First-principles data

Formula  Space group  Case  Method  Heat of formation [eV per atom]
orthorhombic potassium calcium fluoride  Pnma  -  vdW-DF3-opt2  -3.63
rhombohedral Lu$_{2}$(CN$_{2}$)$_{3}$ (lutetium carbodiimide)  R32  -  r2SCAN  -0.87
Ag2ZrCl6  P-31m  -  r2SCAN  -1.46
orthorhombic NaLi$_{2}$BiO$_{4}$  Cmmm  -  PBEsol  -1.51
Na3AuHg2Pb2  C2/m  -  r2SCAN  -0.18
matlockite-type strontium fluoroiodide  -  -  rev-vdW-DF2  -2.97
tetragonal ZnTa$_{2}$O$_{6}$ (zinc tantalate)  P4$_{2}$/mnm  -  r²SCAN+D4  -2.83
trigonal ThHf(CN$_{2}$)N$_{2}$  P3m1  -  r2SCAN  -1.28
orthorhombic CaNb$_{2}$O$_{4}$  Pbcm  -  r2SCAN  -2.93
monoclinic ZrNI (zirconium nitride iodide)  P2$_{1}$/c  -  r²SCAN+rVV10  -1.67
monoclinic Hg$_{3}$O  C2/m  nonmagnetic calculation  r²SCAN+rVV10  -0.17
trigonal NaCrVO$_{6}$  P3  -  r2SCAN  -2.05